Calculated properties

HSE06 ΔSCF on r2SCAN+rVV10 geometries gives an O atom (in ClMoO2; bonded to Mo, and to Ti of the surface) of the adsorbed product of the step MoO2Cl2 → MoO2Cl* + Cl* on clean rutile TiO2(110) (adsorbed at a surface density of 0.87 × 10¹⁴ per cm²) (remark: its lab check passed, but had no case like this; the product may have lower forms) a BE(O 1s) relative to E_vac of the surface prior to adsorption (single-line experimental calibration) of 536.37 eV and an E_B(O 1s) − E_B(substrate O 1s) of 0.23 eV.